In experiments on TaS3 (phase not stated), the density is 5.959 g/cm³ (x-ray).
Q: What does r2SCAN+rVV10 give for TaS3 (P21/m)?
A: The density is 6.38 g/cm³, the energy above competing phases is 46 meV/atom, the cohesive energy is 5.27 eV/atom and the states at Fermi level is 0.23 per eV per atom.